Simulation summary

When an In atom (bonded to 6 O; 3.21 Å from the defect) at an O vacancy holding one H (charge -1; as H on metal; the missing O was bonded to 1 In and 2 Ga; nearest metals Ga at 1.7 Å, Ga at 1.9 Å, In at 1.9 Å, In at 3.2 Å and In at 3.3 Å) in amorphous In-Ga-O with In:Ga = 2:1 is calculated with LAK on r2SCAN geometries (remark: such values missed their lab check, which had only other elements; a learned potential made the glass; it may ionize in a larger cell; metals trap two of the electrons, and in HSE06 such forms are almost never as stable as charge +1), the quadrupole coupling C_Q of ¹¹⁵In is -194 MHz.
We ran DFT-r2SCAN on an In atom (bonded to 6 O at 2.12 to 2.32 Å) in amorphous In-Ga-Zn-O (In:Ga:Zn = 2:1:2) (defect-free, quenched sample 7) (remark: such values missed their lab check, which had only other elements; a learned potential made the glass) and found that its quadrupole coupling C_Q of ¹¹⁵In is 86 MHz and its field-gradient asymmetry η is 0.08.
When an In atom (bonded to 6 O; to 5 O without the defect; 2.84 Å from the defect) at an O vacancy (charge +2; the missing O was bonded to 2 In and 2 Zn; nearest metals Zn at 2.2 Å, Zn at 2.2 Å, Ga at 2.7 Å, In at 2.8 Å and In at 2.9 Å) in amorphous In-Ga-Zn oxide (In:Ga:Zn = 1:1:4) is calculated with HSE06 on r2SCAN geometries (remark: such values missed their lab check, which had only other elements; a learned potential made the glass), the quadrupole coupling C_Q of ¹¹⁵In is 300 MHz.
We ran HSE06 on r2SCAN geometries on an In atom (with a share of the trapped electrons; neighbours O at 2.15, 2.21, 2.28, 2.31 and 2.34 Å; nearest metal Zn at 2.74 Å; 1.95 Å from the defect) at an O vacancy (charge 0; the missing O was bonded to 3 In and 2 Zn; nearest metals Zn at 1.6 Å, In at 1.9 Å, In at 2.4 Å, Zn at 2.4 Å and In at 2.7 Å) in amorphous In-Zn-O with In:Zn = 1:2 (remark: such values missed their lab check, which had only other elements; a learned potential made the glass; includes a lasting rearrangement of the glass) and found that its quadrupole coupling C_Q of ¹¹⁵In is -169 MHz and its field-gradient asymmetry η is 0.22.